Computed values

The point defect As_Si in BaAu3Si [#11] (1/6 substitution) was studied in DFT-r2SCAN, where its substitution energy equals 0.19 eV. The neutral point defect V_Mo in MoFe4 [#87] (periodic cell with 25 atoms) was studied in PBEsol+DMFT, where its largest lasting moment of a d shell in the paramagnet equals 1.688 μB and its largest instantaneous moment of a d shell equals 2.331 μB. The neutral point defect V_Ge (next to 4 Si) in Sn3Ge2Si3 [#156] (32-atom cell, chemical potentials of the pure elements) was studied in optPBE-vdW (remark: doubtful: it includes the strain energy of another functional's geometry), where its formation energy equals 0.95 eV. Within MACE-MPA-0 (machine-learned potential), Ag2Al2S3O [C2] is found to have a highest zone-centre vibration of the computed cell of 918.7 cm⁻¹. TiNbSi2As2 [#99] was studied in PBEsol+SOC, where its density of states within about 0.4 eV of the Fermi level equals 0.313 states/eV per atom. Within vdW-DF3-opt2, the (001) face of Nb2W8Mo [#12] (d_slab = 20.5 Å) is found to have a density of states within about 0.2 eV of the Fermi level of 0.625 states/eV per atom. Within HISS, the (100) face of Pt2Pd2Ni5 [#12] (d_slab = 5.2 Å) (remark: doubtful: it includes the strain energy of another functional's geometry) is found to have a surface energy of 1.65 J/m2. Within DFT (LDA), Ni3Ga2Al [P-3m1] (remark: doubtful: it includes the strain energy of another functional's geometry) is found to have a formation energy of -0.50 eV/atom.